Calculated properties

crystal  system  functional  remark  result
clean RuO2(110) surface  ordered monolayer of the amine C8H19N (R-NH2 → RNH2*, R = octyl), 5.1 molecules per nm², 2 per cell  BEEF-vdW on rev-vdW-DF2 geometries  this kind of calculation missed its lab check; r2SCAN+rVV10's magnetism here may be an artefact; such changes were mostly too negative; without spin, though the layer may be magnetic  ΔWF upon coating -2.76 eV
bare tetragonal SrTiO3(001), SrO-ended  ordered monolayer of the phosphonic acid C18H39O3P (R-PO(OH)2 → RPO3H* + H*, R = octadecyl, H* on a surface anion), 4.95 molecules per nm², 3 per cell  BEEF-vdW on rev-vdW-DF2 geometries  this kind of calculation missed its lab check; such changes were mostly too negative  coating-induced vacuum level shift without band bending 1.99 eV